Compound & Space group & System & Method & Result \\
\hline
Mg2 O6 Si1 Ti1 & Cm & V_O (q = 0) (next to 1 Si), 30-atom cell & mBJ & calculated E_LUMO − E_HOMO 1.659 eV \\
Bi2 I1 Te1 & R-3m & under -1.6% of biaxial strain in the (0001) plane (on the ordered crystal's own axes) & r2SCAN+D3(BJ) & calculated E_LUMO − E_HOMO 0.196 eV \\
As2 Ga1 In1 & P3m1 & Ge_Ga, under -1.5% of biaxial strain in the (0001) plane, 1 in 9 & DFT-PBE & calculated E_LUMO − E_HOMO 0.000 eV \\
C1 Sn1 & P63mc & B_C (site 2 of 2), 25% B & DFT-PBEsol & calculated E_LUMO − E_HOMO 0.000 eV \\
SnSi & Pmma & Ga substituting for Si, 6.25% Ga & DFT-PBE & calculated E_LUMO − E_HOMO 0.000 eV \\
Pd3 Pt1 Si4 Zr4 & Pm & Sc_Zr (site 2 of 4), 1 in 8 & AM05 & calculated E_LUMO − E_HOMO 0.000 eV \\
Si5 Sn1 & Imm2 & Al_Si (next to 4 Si), 10% Al & DFT-PBEsol & calculated E_LUMO − E_HOMO 0.000 eV \\
K1 Mo3 Se3 & P63/m & P_Se, 1 in 12 & r2SCAN+D3(BJ)-ATM & calculated E_LUMO − E_HOMO 0.000 eV \\
Al1 As1 In1 Sb1 & P3m1 & Ge_In (next to 3 As and 1 Sb), 1 in 9 & DFT (r2SCAN) & calculated E_LUMO − E_HOMO 0.000 eV \\
Mo1 S1 Te3 W1 & P3m1 & V_Te (q = 0) (site 1 of 3), 24-atom cell & rev-vdW-DF2 & calculated E_LUMO − E_HOMO 0.131 eV \\
Pb1 S2 & I4/mcm & - & RPBE & calculated E_LUMO − E_HOMO 0.051 eV \\
Al5 Ga1 P4 Sb2 & P1 & Ge_Sb (next to 4 Al), 1 in 4 & DFT-PBEsol & calculated E_LUMO − E_HOMO 0.000 eV \\
Ag1 Na1 S6 Ta2 & C2/m & W_Ta, 1 in 6 & LAK & calculated E_LUMO − E_HOMO 0.158 eV \\
Al1 As3 Bi1 In3 & Amm2 & Se_Bi, 1 in 4 & revPBE+D3(BJ) & calculated E_LUMO − E_HOMO 0.000 eV \\
Cu2 Ga1 In1 Se4 & I-4 & Cd_Cu (site 1 of 2), 1 in 8 & DFT (LDA) & calculated E_LUMO − E_HOMO 0.000 eV \\
Ge4SSe3 & Pm & B substituting for Ge (site 3 of 4), 1 in 16 & HSEsol & calculated E_LUMO − E_HOMO 0.598 eV; net spin magnetic moment per cell 1 μ_B; largest single-site spin moment (m_max) 0.305 μ_B \\